Simulation summary

monoclinic HfO₂, Zr-Cu pair (Zr_Hf–Cuᵢ), ground-state configuration in each charge state / hybrid DFT (HSE06) (remark: the supercell may bias an open shell's anisotropy; not checked against measurements) / defect level E(+2/+1) − Ev, hydrostatic strain with ΔV/V₀ = -1.5% 2.435 eV / defect level E(+2/+1) − Ev, hydrostatic strain with ΔV/V₀ = +1.5% 2.472 eV / ε(+2/+1) − E_VBM at -2% biaxial (001) strain 2.408 eV / ε(+2/+1) − E_VBM at +2% biaxial (001) strain 2.479 eV / (+2/+1) charge transition level above the VBM at -1% strain under uniaxial stress along [100] 2.430 eV / (+2/+1) charge transition level above the VBM at +1% strain under uniaxial stress along [100] 2.473 eV